First-principles data

Within r²SCAN+rVV10, C9H18Cu2N7 (P-1) is found to have a theoretical direct band gap of 1.76 eV.

Within r²SCAN+rVV10, Rb₅TaTl₂As₄ (Pnma, #62) is found to have a theoretical direct band gap of 1.82 eV and a theoretical E_g^SOC of 1.72 eV.